Within r2SCAN, Al-site Sc at the commensurate Al3Sc(111)/TaN(0001) heterointerface, with TaN in the WC structure type and N-terminated (substituting on the most compressed Al site, one antisite atom per 0.87 nm², matched at 1:4 surface cells, rotated by 0°, TaN strained by -1.6% and -1.6%) (remark: not checked against measurements; an idealized interface, with no sites tried inside the TaN) is found to have an E_seg relative to a substitutional site in bulk Al3Sc (negative if bound) of -1.73 eV.
Within HSE06 on r²SCAN geometries, a Zn atom (bonded to 4 O; 3.40 Å from the defect) at an O vacancy holding one H (charge +1; as H on metal; the missing O was bonded to 1 In, 1 Ga and 2 Zn; nearest metals Ga at 1.9 Å, Zn at 2.0 Å, In at 2.5 Å, Zn at 2.6 Å and Zn at 3.3 Å) in amorphous oxide with a metal composition of In:Ga:Zn = 1:1:4 (remark: such values missed their lab check; a learned potential made the glass) is found to have a ⁶⁷Zn C_Q of 19.0 MHz.
Within r2SCAN, Y-site B in cubic Y2O3 (site 8a, first coordination shell 6 × O, average site–O distance 2.28 Å) is found to have a minimum B–O interatomic distance in charge state +4 of 1.41 Å, a B displacement from the ideal lattice site, charge state +4 of 1.15 Å, a minimum B–O interatomic distance in charge state +1 of 1.39 Å, a B displacement from the ideal lattice site, charge state +1 of 1.22 Å, a minimum B–O interatomic distance in charge state 0 of 1.39 Å and a B displacement from the ideal lattice site, charge state 0 of 1.22 Å.
Within rev-vdW-DF2, COS adsorbed on the clean C54 TiSi2(001) surface (molecular adsorption, coverage 0.64 nm⁻²) (remark: partly dissociated, with a bond stretched by over 18%; the thin slab distorts; the surface is metastable, as it has a lower form) is found to have a d_min(O_ads-Ti_surf) of 2.00 Å.
a shorted capacitor of monoclinic (P21/c) HfO2 (001) between Ti-ended TiN(111) electrodes (8 cation planes thick, clamped to the polar phase's lattice, twofold axis a along the polar phase's long axis, rock-salt TiN strained to fit the film, abrupt single-domain model) was studied in LDA on r²SCAN+rVV10 geometries (remark: the same calculation in HSE06 missed its lab check), where its ΦBn averaged over both interfaces equals 0.37 eV and its mean VBO of the two electrode interfaces (EF − EV) equals 3.55 eV.
Within DD-RSH-CAM, interstitial Li in WO3 (P21/c, monoclinic) (remark: a lower state may be missing; this method missed its lab check) is found to have a maximum stable charge state of 1 e and a lowest stable charge state of 0.00 e.
A surface O atom (bonded to 3 Ru, and to Hf of the adsorbate; 0.1 Å above the adsorbate-free surface's top heavy atom) beside intact adsorbed Hf(OMe)4 on Ru(0001)-p(2×2)-O (θ = 1/4, hcp sites) (adsorbed at an areal density of 0.99/nm²) was studied in r²SCAN ΔSCF on r²SCAN+rVV10 geometries (remark: its lab check passed, but had no case like this), where its EB(O 1s) (EF = 0, calibrated to one experimental line) equals 530.45 eV.
The N–vacancy complex (N_{O}–V_{Zn}) in ZnO (charge 0, spin 1/2, about C1 symmetry, nucleus: Zn with 3 O at 1.96 to 1.99 Å and 1 N at 1.99 Å, 1.99 Å from the atom with the most spin) was studied in DD-PBE0 on HSE06 geometries (remark: this charge is never the stable one; the sign means little, as η is near 1), where its eQV_zz/h (⁶⁷Zn) equals 17.3 MHz.
Interstitial Cl in ordered In0.75Al0.25As (P-43m, cubic) (atomically ordered alloy) was studied in r²SCAN+rVV10 with HSE06 band edges (remark: a lower state may be missing; a further charge may be stable), where its maximum stable charge state equals 1 e and its lowest stable charge state equals -1 e.
Within RPA@PBEsol//r²SCAN+rVV10, TiCl4/O-terminated TiN(111), O filling the next N layer, one in three O bearing H (molecular adsorption, coverage 1.08 nm⁻²) (remark: not checked against measurements; an idealized termination) is found to have an adsorption energy (negative if bound) of -0.66 eV.
Within harmonic transition-state theory on rev-vdW-DF2, the reaction Ni(CO)4* → Ni(CO)3* + CO* on Ni/Si-terminated NiSi(111) precovered with 5.2 Si per nm² (1.16 nm² cell) (remark: this method missed its lab check on clean surfaces' barriers; the surface itself rearranges; an adsorbed state may be short-lived; the barrier may be far too high, as the top wasn't joined to the reactant; no saddle, as the path falls straight to the products) is found to have a log10 kf(200 °C) in s⁻¹ of 11.7, a log10 kf(300 °C) in s⁻¹ of 12.4 and a log10 kf(400 °C) in s⁻¹ of 12.8.
an extra Cu atom in amorphous Si4O5N2 (charge +2, Fermi level at mid-gap, mean over cells' lowest sites) was studied in r²SCAN+rVV10 on r²SCAN geometries (remark: not checked against measurements; a learned potential made the glass), where its insertion energy relative to bulk Cu equals 3.91 eV and its E_sol (ref. free Cu atom) equals -0.22 eV.